Formula; Case; Method; Remark; Core-level Si 2p binding-energy shift (relative to the same atom without the defect) [eV]; Initial-state part of the Si 2p shift (relative to the same atom without the defect) [eV]; Final-state (screening) part of the Si 2p shift (relative to the same atom without the defect) [eV]
nitrided SiO2 on the polar faces of 4H-SiC; "Si atom (bonded to 2 O at 1.57 to 1.61 Å, 1 H at 1.67 Å and 1 N at 1.68 Å; bonded to the added H; 1.5 Å into the amorphous SiO2 from the interface at the Si face (0001) of 4H-SiC) at an O vacancy with added H (charge +1; 0.8 Å into the amorphous SiO2 from the interface at the Si face (0001) of 4H-SiC) in a stack"; PBEsol ΔSCF on HSE06 geometries; "atoms' shifts narrowly missed their lab check; one small model of the interface; a lower structure may be missing; the frozen core made Si's shifts 12% too large in test molecules"; 0.77; 1.20; -0.43